Calculated properties

Task: estimate the PBEsol on r2SCAN+rVV10 geometries result for a free-standing (001) film of 6 cation layers cut from polar orthorhombic (Pca21) HfO2 (polar axis c, 1×2 cell, with 2 × (OH⁻ added on the positive face and H⁺ added on the negative face), doped with 2 In for Hf and 1 O vacancy per 52 Å² cell, dopants in the outermost cation layer at the polarization's positive face) (remark: not checked against measurements; includes a lasting rearrangement of the host; sensitive to the arrangement of H).
Answer: dopant-induced shift in the vacuum-level step ΔE_vac (P+ surface minus P− surface) 0.67 eV

Task: estimate the LAK on r2SCAN geometries result for an In atom (bonded to 6 O; to 5 O without the defect; 3.77 Å from the defect) at interstitial H (charge +1; as a hydroxyl; nearest metals In at 2.6 Å, In at 2.7 Å, Ga at 2.9 Å, In at 3.0 Å and Ga at 3.1 Å) in amorphous InGaZnO_x (In/Ga/Zn molar ratio 3/1/2) (remark: such values missed their lab check, which had only other elements; a learned potential made the glass).
Answer: ¹¹⁵In nuclear quadrupole coupling constant (C_Q) -415 MHz

Task: estimate the PBEsol ΔSCF on r2SCAN+rVV10 geometries result for a Mo atom (in Cl2MoO; bonded to O and 2 Cl, and to 2 O of the surface) of the adsorbed product of the step O-MoOCl3* + H → O-MoOCl2* + HCl (earlier: MoOCl4 binds at O-H and loses Cl as HCl) on (101) surface of α-cristobalite SiO₂ with a single-silanol density of 4.9 nm⁻² (0.61 nm⁻² coverage) (remark: its lab check passed, but had no case like this; its calibration, in a metal, may not carry over; the product may have lower forms; about the mean of a spin-split line; functionals disagree widely; less sure for a transition metal in a compound).
Answer: Mo 3d5/2 core-electron binding energy (CEBE) from the adsorbate-free substrate's vacuum level on a scale anchored to one measured line 237.28 eV

Q: What does HSE06 on r2SCAN geometries give for an O atom (bonded to 1 In and 3 Zn; 3.49 Å from the defect) at interstitial H (charge -1; as a hydroxyl; nearest metals In at 2.4 Å, Zn at 2.5 Å, In at 2.6 Å, Zn at 2.6 Å and Ga at 3.5 Å) in amorphous InGaZnO_x (In/Ga/Zn molar ratio 1/1/4) (remark: such values missed their lab check; a learned potential made the glass; it may ionize in a larger cell; metals trap two of the electrons, and in HSE06 such forms are almost never as stable as charge +1)?
A: The ¹⁷O NMR quadrupolar coupling parameter C_Q is 3.02 MHz.

Task: estimate the r2SCAN ΔSCF on r2SCAN+rVV10 geometries result for a C atom (bonded to 3 H and C) of intact adsorbed BuNH2 on Ru(0001) surface with a monolayer of hydrogen adsorbed at fcc hollow sites (0.99 nm⁻² coverage) (remark: not checked against measurements).
Answer: initial-state part of the C 1s shift (relative to C bonded to 3 H and C in gaseous BuNH2, after adding the adsorbate-free surface's work function) 0.84 eV

Task: estimate the r2SCAN on r2SCAN+rVV10 geometries result for an S atom (bonded to H and C, and to 2 Mo of the surface) of intact adsorbed BuSH on clean Mo(110) surface (0.89 nm⁻² coverage) (remark: at best metastable, as a reacted form is lower).
Answer: atoms-in-molecules (AIM) charge on S in the ground state -0.21 e, Bader charge on core-ionised S, counting the hole's positive charge -0.39 e and increase in the adsorbate's Bader electron population with the core hole (an overestimate of the charge transfer) 0.76

Q: What does r2SCAN+rVV10 give for the reaction BuSH → SBu* + H* (by S-H scission; BuSH = butanethiol) on clean Pt(111) surface (in-plane cell area 1.07 nm²) (remark: not checked against measurements; its electronic state is in doubt)?
A: The ΔE_rxn (separated reactants → adsorbed products) is -2.66 eV.

Task: estimate the PBEsol result for coherently strained V on Rh(111) (remark: the same calculation in r2SCAN+rVV10 missed its lab check on wetting).
Answer: formation energy per atom of monolayer 1 relative to the unstrained bulk metal (negative = wetting) -0.05 eV, formation energy per atom of monolayer 2 relative to the unstrained bulk metal -0.15 eV, formation energy per atom of monolayer 3 relative to the unstrained bulk metal 0.14 eV, γ(1 ML/substrate) − γ(bare substrate), with μ_metal = E_bulk -0.12 J/m2 and energy per atom to bury the first monolayer beneath the top substrate layer -1.11 eV